Computed values

Crystal	Symmetry	Case	Theory	Remark	Formation energy [eV/atom]
RuNiW	Cmmm	-	DFT-PBEsol	-	0.1
Hg3S2Se	P63mc	-	DFT-HSE06	-	-0.2
SPF3	Pnma	-	rev-vdW-DF2	-	-0.8
SnAlAgTe4	I-4	-	DFT-r2SCAN	-	-0.3
MgCs2H4	I4/mmm	-	MACE-MPA-0 (machine-learned potential)	-	-0.3
Nb2W3Ta2	R-3m	-	optB88-vdW	doubtful: it includes the strain energy of another functional's geometry	0.0
Ta2MoSi2C5	P3m1	P3m1 order with 0% unlike pairs	rMS-RPBEl	doubtful: it includes the strain energy of another functional's geometry	0.1
Cu4Si	I4/m	-	rVV10	doubtful: it includes the strain energy of another functional's geometry	0.0
SnIn2Rh6Ti3	Immm	-	DFT-HSE06	-	-0.9
Zn2SnCdTe4	C2/m	-	MS-PBEl	doubtful: it includes the strain energy of another functional's geometry	-0.2
CoTa4Ti5	P4/mmm	-	PET-OMat-S (machine-learned potential)	-	0.0
CuPt5P	P4/mmm	-	DFT (LDA)	-	-0.2
Cu2Ba2Te2Se	C2/m	-	DFT-PBEsol	-	-1.0
Cd3HgZn4Se8	R3m	-	PET-OMat-S (machine-learned potential)	-	-0.6
HgSn2Pb2S5	Cm	Cm order with 38% unlike pairs	DFT-PBEsol	-	-0.4
Pd4Mo4VTi3	P-1	-	DFT-HSE06	doubtful: it includes the strain energy of another functional's geometry	-0.4
In5N2P3	Imm2	-	DFT-r2SCAN	-	-0.2
Rh3ReCa2	R-3m	-	N12	doubtful: it includes the strain energy of another functional's geometry	-0.2
In2LiAgTe4	Aem2	-	AM05	doubtful: it includes the strain energy of another functional's geometry	-0.4
Fe3Mn2PdNi6	Pmm2	-	MACE-MPA-0 (machine-learned potential)	-	0.0
HgRb2Se2	C2/m	-	DFT-HSE06	-	-0.9
Ni3N2	R-3c	-	DFT-HSE06	doubtful: it relaxed to a cell whose proportions differ from the given one's by over 8%	0.6
Zr2NbRh2	Immm	-	DFT-r2SCAN	-	-0.5
GaAg2Zr	Fm-3m	-	DFT-r2SCAN	-	-0.1